DFT results

amorphous Si3N4 with 4.3 NH2 and 4.3 NH per nm², reaction N-H* + MoOF4 → N-MoOF3* + HF at a full inhibitor layer of acetylacetone (enol) (bound by Hacac + NH2* → C5H7O2* + NH3; 3.4 per nm²), less one molecule per cell,, 1.16 nm² cell, gas at 10 Pa / transition-state theory on r²SCAN+rVV10 (remark: not checked against measurements; its edge-sharing tetrahedra may be unusually reactive; one patch of a glass that a learned potential made; the slab has a lower form; with estimated vibrations) / Arrhenius activation energy of the reaction from the adsorbed state (400 °C) 1.90 eV / log10 of the prefactor of the reaction from the adsorbed state in s⁻¹ (400 °C) 13.2 / log10 of the rate constant of the reaction from the adsorbed state in s⁻¹ (400 °C) -1.0 / log10 of the reaction probability per collision (400 °C) -8.9
clean W(110), reaction Mo(CO)6 → Mo(CO)5* + CO* at a full inhibitor layer of ethanethiol (bound by EtSH → C2H5S* + ½ H2; 6.1 per nm²), 1.48 nm² slab cell, gas phase at 10 Pa / transition-state theory on optB88-vdW//r²SCAN+rVV10 (remark: not checked against measurements; the inhibitors move aside, over an unknown barrier; with estimated vibrations) / Arrhenius activation energy of the reaction from the adsorbed state (250 °C) 2.60 eV / log10 of the rate constant of the reaction from the adsorbed state in s⁻¹ (250 °C) -15.1 / log10 of the reverse rate constant in s⁻¹ (250 °C) -7.5 / log10 of the reaction probability per collision (250 °C) -28.3
amorphous SiO2 with 4.1 OH per nm², reaction O-H* + MoO2Cl2 → O-MoO2Cl* + HCl at a full inhibitor layer of dichlorodimethylsilane (bound by SiMe2Cl2 + H* → SiC2H6Cl* + HCl; 2.8 per nm²), less one molecule per cell,, 1.45 nm² cell, gas at 10 Pa / transition-state theory on ωB97M-V//r²SCAN+rVV10 (remark: not checked against measurements; one patch of a glass that a learned potential made; the slab has a lower form; with estimated vibrations) / Arrhenius activation energy of the reaction from the adsorbed state (400 °C) 1.01 eV / log10 of the rate constant of the reaction from the adsorbed state in s⁻¹ (400 °C) 5.7 / log10 of the reverse rate constant in s⁻¹ (400 °C) 8.5 / log10 of the reaction probability per collision (400 °C) -6.6
amorphous Al<sub>2</sub>O<sub>3</sub> film surface with an areal OH density of 7.2/nm², reaction [C2H5S]* + MoCl5 → Cl* + [C2H5S]MoCl4 at a full inhibitor layer of ethanethiol (bound by EtSH + OH* → C2H5S* + H2O; 4.5 per nm²), 1.11 nm² slab cell, gas phase at 10 Pa / transition-state theory on HSE06-D3(BJ)//r²SCAN+rVV10 (remark: not checked against measurements; from a constrained structure, not a true saddle; one patch of a glass that a learned potential made; the slab has a lower form; with estimated vibrations) / Arrhenius activation energy of the reaction from the adsorbed state (400 °C) 0.41 eV / log10 of the rate constant of the reaction from the adsorbed state in s⁻¹ (400 °C) 10.1 / log10 of the reverse rate constant in s⁻¹ (400 °C) 10.3 / log10 of the reaction probability per collision (400 °C) -0.4
clean Co(0001), reaction Ru(EtCp)2 → C14H17Ru* + H* (by C-H scission; Ru(EtCp)2 = bis(ethylcyclopentadienyl)ruthenium) at a full inhibitor layer of acetic acid (bound by AcOH → C2H3O2* + ½ H2; 6.8 per nm²), less one molecule per cell,, 1.47 nm² slab cell, gas phase at 10 Pa / transition-state theory on optB88-vdW//r²SCAN+rVV10 (remark: not checked against measurements; with estimated vibrations) / Arrhenius activation energy of the reaction from the adsorbed state (250 °C) 1.42 eV / log10 of the rate constant of the reaction from the adsorbed state in s⁻¹ (250 °C) -0.6 / log10 of the reverse rate constant in s⁻¹ (250 °C) 10.5 / log10 of the reaction probability per collision (250 °C) -9.3
amorphous WO<sub>3</sub> with an OH density of 4.1 nm⁻², as a model of native W oxide, reaction O-H* + Ru(EtCp)2 → O-Ru(EtCp)* + EtCpH (Ru(EtCp)2 = bis(ethylcyclopentadienyl)ruthenium) at a full inhibitor layer of trimethoxy(propyl)silane (bound by Si(nPr)(OMe)3 + H* → SiC5H13O2* + CH4O; 2.0 per nm²), less one molecule per cell,, 1.46 nm² slab cell, gas phase at 10 Pa / transition-state theory on HSE06-D3(BJ)//r²SCAN+rVV10 (remark: not checked against measurements; from a constrained structure, not a true saddle; one patch of a glass that a learned potential made; with estimated vibrations) / Arrhenius activation energy of the reaction from the adsorbed state (250 °C) 1.16 eV / log10 of the rate constant of the reaction from the adsorbed state in s⁻¹ (250 °C) 2.0 / log10 of the reaction probability per collision (250 °C) -8.0
bare Mo(110), reaction MoCp2H2 → C10H11Mo* + H* (by C-H scission; MoCp2H2 = bis(cyclopentadienyl)dihydridomolybdenum) at a full inhibitor layer of (dimethylamino)trimethylsilane (bound by SiMe3(NMe2) → SiC5H14N* + ½ H2; 2.0 per nm²), 1.54 nm² cell, gas at 10 Pa / transition-state theory on optB88-vdW//r²SCAN+rVV10 (remark: not checked against measurements; from a constrained structure, not a true saddle; the inhibitors move aside, over an unknown barrier; the top may be a constrained point on the way into the layer; with estimated vibrations) / Arrhenius activation energy of the reaction from the adsorbed state (250 °C) 0.70 eV / log10 of the rate constant of the reaction from the adsorbed state in s⁻¹ (250 °C) 5.4 / log10 of the reverse rate constant in s⁻¹ (250 °C) -6.8 / log10 of the reaction probability per collision (250 °C) -5.3
bare TiN(100), reaction HfCl4 → HfCl3* + Cl* at a full inhibitor layer of aniline (bound by aniline → C6H6N* + ½ H2; 4.5 per nm²), 1.78 nm² cell, gas at 10 Pa / transition-state theory on rev-vdW-DF2//r²SCAN+rVV10 (remark: not checked against measurements; from a constrained structure, not a true saddle; the inhibitors move aside, over an unknown barrier; with estimated vibrations) / Arrhenius activation energy of the reaction from the adsorbed state (250 °C) 1.54 eV / log10 of the rate constant of the reaction from the adsorbed state in s⁻¹ (250 °C) -3.3 / log10 of the reaction probability per collision (250 °C) -18.5
clean Ru(0001), reaction [C3H7O]* + HfCl4 → Cl* + [C3H7O]HfCl3* at a full inhibitor layer of isopropanol (bound by iPrOH → C3H7O* + ½ H2; 3.8 per nm²), less one molecule per cell,, 1.57 nm² slab cell, gas phase at 10 Pa / transition-state theory on optB88-vdW//r²SCAN+rVV10 (remark: not checked against measurements; a higher saddle may lie on the way; an unconfirmed saddle; with estimated vibrations) / Arrhenius activation energy of the reaction from the adsorbed state (250 °C) 0.27 eV / log10 of the rate constant of the reaction from the adsorbed state in s⁻¹ (250 °C) 10.6 / log10 of the reverse rate constant in s⁻¹ (250 °C) 12.8 / log10 of the forward rate per site in s⁻¹, ignoring the reverse reaction (250 °C) 4.1
wurtzite CoO(0001) with 5.7 bridging OH per nm² (a model of native cobalt oxide), reaction HfCl4 → HfCl3* + Cl*, 1.40 nm² slab cell, gas phase at 10 Pa / transition-state theory on HSE06-D3(BJ)//r²SCAN+rVV10 (remark: r2SCAN+rVV10 missed its lab check on sticking probabilities; includes a rearrangement of the surface) / Arrhenius activation energy of the reaction from the adsorbed state (250 °C) 0.32 eV / log10 of the rate constant of the reaction from the adsorbed state in s⁻¹ (250 °C) 9.2
bare Cu(111), reaction Hhfac → hfac* + H* (by O-H scission; Hhfac = hexafluoroacetylacetone (enol)), 0.88 nm² cell, gas at 10 Pa / transition-state theory on optB88-vdW//r²SCAN+rVV10 (remark: r2SCAN+rVV10 missed its lab check on sticking probabilities) / Arrhenius activation energy of the reaction from the adsorbed state (250 °C) 0.34 eV / log10 of the rate constant of the reaction from the adsorbed state in s⁻¹ (250 °C) 10.8 / log10 of the reverse rate constant in s⁻¹ (250 °C) 4.9 / log10 of the reaction probability per collision (250 °C) -5.3
hydroxylated monoclinic ZrO2(-111), with 4.5 bridging OH per nm², reaction MoCl5 → MoCl4* + Cl* at a full inhibitor layer of trimethoxy(propyl)silane (bound by Si(nPr)(OMe)3 + H* → SiC5H13O2* + CH4O; 2.3 per nm²), 1.33 nm² cell, gas at 10 Pa / transition-state theory on rev-vdW-DF2//r²SCAN+rVV10 (remark: not checked against measurements; a higher saddle may lie on the way; from a constrained structure, not a true saddle; with estimated vibrations) / Arrhenius activation energy of the reaction from the adsorbed state (400 °C) 2.99 eV / log10 of the rate constant of the reaction from the adsorbed state in s⁻¹ (400 °C) -10.0 / log10 of the reaction probability per collision (400 °C) -24.7
amorphous Ta<sub>2</sub>O<sub>5</sub> film surface with an areal OH density of 4.7/nm², reaction O-H* + Ru(tmm)(CO)3 → O-Ru(CO)3(tmm·H)* (Ru(tmm)(CO)3 = tricarbonyl(trimethylenemethane)ruthenium) at a full inhibitor layer of trimethoxy(propyl)silane (bound by Si(nPr)(OMe)3 + H* → SiC5H13O2* + CH4O; 1.6 per nm²), less one molecule per cell,, 1.27 nm² slab cell, gas phase at 10 Pa / transition-state theory on r²SCAN+rVV10 (remark: not checked against measurements; one patch of a glass that a learned potential made; the slab has a lower form; with estimated vibrations) / Arrhenius activation energy of the reaction from the adsorbed state (250 °C) 1.08 eV / log10 of the prefactor of the reaction from the adsorbed state in s⁻¹ (250 °C) 12.8 / log10 of the rate constant of the reaction from the adsorbed state in s⁻¹ (250 °C) 2.4 / log10 of the reverse rate constant in s⁻¹ (250 °C) 0.6 / log10 of the forward rate per site in s⁻¹, ignoring the reverse reaction (250 °C) -5.2
amorphous Si<sub>2</sub>N<sub>2</sub>O substrate exposing 1.7 NH<sub>2</sub>, 3.4 OH and 3.4 NH sites per square nanometer, reaction O-H* + GeH4 → O-GeH3* + H2, 1.18 nm² slab cell, gas phase at 10 Pa / transition-state theory on rev-vdW-DF2//r²SCAN+rVV10 (remark: this method missed its lab check on sticking probabilities; its edge-sharing tetrahedra may be unusually reactive; one patch of a glass that a learned potential made; the slab has a lower form) / Arrhenius activation energy of the reaction from the adsorbed state (250 °C) 1.38 eV / log10 of the rate constant of the reaction from the adsorbed state in s⁻¹ (250 °C) -2.2 / log10 of the reverse rate constant in s⁻¹ (250 °C) -4.4 / log10 of the reaction probability per collision (250 °C) -15.2
amorphous HfO<sub>2</sub> film surface with an areal OH density of 6.7/nm², reaction [C2H5S]* + HfCl4 → Cl* + [C2H5S]HfCl3 at a full inhibitor layer of ethanethiol (bound by EtSH + OH* → C2H5S* + H2O; 3.3 per nm²), less one molecule per cell,, 1.19 nm² slab cell, gas phase at 10 Pa / transition-state theory on rev-vdW-DF2//r²SCAN+rVV10 (remark: not checked against measurements; from a constrained structure, not a true saddle; one patch of a glass that a learned potential made; the true top may be higher; with estimated vibrations) / Arrhenius activation energy of the reaction from the adsorbed state (250 °C) 0.97 eV / log10 of the rate constant of the reaction from the adsorbed state in s⁻¹ (250 °C) 3.8 / log10 of the reaction probability per collision (250 °C) -0.1
amorphous TiO2 with 4.1 OH per nm², reaction O-H* + Mo(MeCp)(CO)2(NO) → O-Mo(CO)2(NO)* + MeCpH (Mo(MeCp)(CO)2(NO) = dicarbonyl(methylcyclopentadienyl)(nitrosyl)molybdenum), 1.46 nm² cell, gas at 10 Pa / transition-state theory on rev-vdW-DF2//r²SCAN+rVV10 (remark: this method missed its lab check on sticking probabilities; one patch of a glass that a learned potential made) / Arrhenius activation energy of the reaction from the adsorbed state (250 °C) 0.90 eV / log10 of the rate constant of the reaction from the adsorbed state in s⁻¹ (250 °C) 4.1 / log10 of the reverse rate constant in s⁻¹ (250 °C) 8.2 / log10 of the reaction probability per collision (250 °C) -7.7
bare TiSi<sub>2</sub>(001) in the C54 phase, reaction butanal → C4H7O* + H* (by C-H scission), 1.57 nm² slab cell, gas phase at 10 Pa / transition-state theory on rev-vdW-DF2//r²SCAN+rVV10 (remark: this method missed its lab check on sticking probabilities; other bonds change too; the adsorbed molecule has a nearly broken bond; the slab has a lower form) / Arrhenius activation energy of the reaction from the adsorbed state (250 °C) 0.57 eV / log10 of the rate constant of the reaction from the adsorbed state in s⁻¹ (250 °C) 6.9